Calculated properties

Ca2MnO3 (space group P-3m1, #164) / r2SCAN+U / electron band mass: 0.85 m_e
K3NpS6Y2 (space group C2/m, #12) / r2SCAN+rVV10 / electron band mass: 0.61 m_e
F12RuTl2Zn3 (space group R-3m, #166) / r2SCAN / electron band mass: 29.00 m_e
Br4KTl2 (space group P2/m, #10) / r2SCAN+rVV10 / electron band mass: 2.50 m_e
Li4PTe (space group P-1, #2) / r2SCAN / electron band mass: 0.26 m_e
Li2Nb4O11 (space group C2/m) / r2SCAN+rVV10 / electron band mass: 1.50 m_e
Ge2N6Sr5 (space group C2/c, #15) / r2SCAN / electron band mass: 0.31 m_e
C14H13ClO4 (space group P-1, #2) / r2SCAN+rVV10 / electron band mass: 24.00 m_e